The reaction O-H* + Ru(tmm)(CO)3 → O-Ru(CO)3(tmm·H)* (Ru(tmm)(CO)3 = tricarbonyl(trimethylenemethane)ruthenium) at a full inhibitor layer of aniline (bound by aniline + OH* → C6H6N* + H2O; 4.3 per nm²), less one molecule per cell, on a-InGaZnO4 with a surface OH coverage of 6.9 per nm² (cell footprint 1.16 nm², gas pressure set to 10 Pa) was studied in transition-state theory on HSE06-D3(BJ)//r2SCAN+rVV10 (remark: not checked against measurements; one patch of a glass that a learned potential made; the slab has a lower form; with estimated vibrations), where its Arrhenius activation energy of the surface reaction starting from the adsorbed state at 250 °C equals 2.28 eV, its decadic logarithm of the rate coefficient in s⁻¹ for reaction out of the adsorbed state at 250 °C equals -9.1 and its log10(r_fwd / s⁻¹) per site at 250 °C, reverse reaction neglected equals -16.7.

The reaction HfCp(NMe2)3 → C11H22HfN3* + H* (by C-H scission; HfCp(NMe2)3 = (cyclopentadienyl)tris(dimethylamido)hafnium) at a full inhibitor layer of butanoic acid (bound by nPrCOOH → C4H7O2* + ½ H2; 6.1 per nm²) on bare copper(111) (cell footprint 1.48 nm², gas pressure set to 10 Pa) was studied in transition-state theory on rev-vdW-DF2//r2SCAN+rVV10 (remark: not checked against measurements; a surface atom is drawn up, over an unknown barrier; from a constrained structure, not a true saddle; the inhibitors move aside, over an unknown barrier; with estimated vibrations), where its Arrhenius activation energy of the surface reaction starting from the adsorbed state at 250 °C equals 3.40 eV, its decadic logarithm of the rate coefficient in s⁻¹ for reaction out of the adsorbed state at 250 °C equals -20.0 and its log10 of the reaction probability per impingement at T = 250 °C equals -35.6.

The reaction Ge-H* + GeCl4 → Ge-Cl* + GeHCl3 on 2×1 reconstruction of the Si0.5Ge0.5 (100) surface terminated with one hydrogen per dimerized atom (cell footprint 1.22 nm², gas pressure set to 10 Pa) was studied in transition-state theory on r2SCAN+rVV10 (remark: this method missed its lab check on sticking probabilities; a lower path may exist; one random arrangement of the alloy), where its Arrhenius activation energy of the surface reaction starting from the adsorbed state at 250 °C equals 1.16 eV, its log10 of the first-order pre-exponential factor for reaction of the adsorbed species in s⁻¹ at 250 °C equals 12.4, its decadic logarithm of the rate coefficient in s⁻¹ for reaction out of the adsorbed state at 250 °C equals 1.3, its base-10 logarithm of the reverse rate coefficient in s⁻¹ at 250 °C equals -1.0 and its log10 of the reaction probability per impingement at T = 250 °C equals -12.2.

Within transition-state theory on r2SCAN+rVV10, the reaction Hf(NMe2)4 → C8H23HfN4* + H* (by C-H scission; Hf(NMe2)4 = tetrakis(dimethylamido)hafnium) at a full inhibitor layer of butanal (bound by butanal → C4H7O* + ½ H2; 6.1 per nm²) on bare cobalt(0001) (cell footprint 1.47 nm², gas pressure set to 10 Pa) (remark: not checked against measurements; a structure isn't fully relaxed; from a constrained structure, not a true saddle; the inhibitors move aside, over an unknown barrier; with estimated vibrations) is found to have an Arrhenius activation energy of the surface reaction starting from the adsorbed state at 250 °C of 5.42 eV, a log10 of the first-order pre-exponential factor for reaction of the adsorbed species in s⁻¹ at 250 °C of 9.9, a decadic logarithm of the rate coefficient in s⁻¹ for reaction out of the adsorbed state at 250 °C of -42.3 and a log10 of the reaction probability per impingement at T = 250 °C of -57.0.